Within r2SCAN meta-GGA, YZrTi2P2 [I4mm] is found to have a lowest optical phonon frequency at Γ (imaginary shown as negative) of 149.9 cm⁻¹.

Within r2SCAN meta-GGA, tetragonal SrMgGa3 [I-4m2] (lattice parameters set to SrMgAl3 values) is found to have a lowest optical phonon frequency at Γ (imaginary shown as negative) of 85.21 cm⁻¹.

Within DFT (PBEsol), CaAg2Se2 [P-3m1] is found to have a lowest optical phonon frequency at Γ (imaginary shown as negative) of 65.33 cm⁻¹.

Within HSE06 hybrid DFT, tetragonal LaRu2Si2N [I4/mmm] (uniaxial strain ∥ [110]: +3%, transverse dimensions constant) is found to have a lowest optical phonon frequency at Γ (imaginary shown as negative) of -46.98 cm⁻¹.

rhombohedral In4PSb3 [R3m] was studied in PET-OMAD-S (machine-learned potential), where its lowest optical phonon frequency at Γ (imaginary shown as negative) equals 29.85 cm⁻¹.

trigonal NbWTiC3 [P3m1] (lattice parameters set to NbWSiC3 values) was studied in PET-MAD-S 1.6 (machine-learned potential), where its lowest optical phonon frequency at Γ (imaginary shown as negative) equals 87.08 cm⁻¹.

monoclinic CrW2CN2 [C2] (at 5 gigapascals) was studied in r2SCAN meta-GGA, where its lowest optical phonon frequency at Γ (imaginary shown as negative) equals 176.8 cm⁻¹.

Within PET-OMat-S (machine-learned potential), BaZn4GeSi2 [P4/mmm] is found to have a lowest optical phonon frequency at Γ (imaginary shown as negative) of 49.73 cm⁻¹.

Within rigid-ion Morse (force field), trigonal SnGeSiO6 [P312] (-3% (0001) biaxial strain) is found to have a lowest optical phonon frequency at Γ (imaginary shown as negative) of 216.2 cm⁻¹.

Within PET-MAD-S 1.6 (machine-learned potential), trigonal Nb2W3Mo4 [P-3m1] is found to have a lowest optical phonon frequency at Γ (imaginary shown as negative) of 100.8 cm⁻¹.

Within MACE-MPA-0+D3(BJ) (machine-learned potential), rhombohedral CdZn4S2Te3 [R3m] ((10-10) in-plane biaxial strain of +1.6%, no out-of-plane cell relaxation) is found to have a lowest optical phonon frequency at Γ (imaginary shown as negative) of 27.51 cm⁻¹.

rhombohedral Ga2Al3P2Sb3 [R3m] (at 1.5 gigapascals) was studied in r2SCAN meta-GGA, where its lowest optical phonon frequency at Γ (imaginary shown as negative) equals 38.02 cm⁻¹.

Within r2SCAN meta-GGA, SnGe2 [Imm2] is found to have a lowest optical phonon frequency at Γ (imaginary shown as negative) of 59.77 cm⁻¹.

Within PET-OMat-S (machine-learned potential), Sn2SiC [P3m1] (+2% uniaxial strain along [0001]) is found to have a lowest optical phonon frequency at Γ (imaginary shown as negative) of 57.71 cm⁻¹.

monoclinic magnesium metastannate (MgSnO3) [P2_1/m] (-3% (001) biaxial strain) was studied in rVV10, where its lowest optical phonon frequency at Γ (imaginary shown as negative) equals 76.73 cm⁻¹.

Within PET-OMat-S (machine-learned potential), trigonal GaAl3N2P2 [P3m1] is found to have a lowest optical phonon frequency at Γ (imaginary shown as negative) of 76.85 cm⁻¹.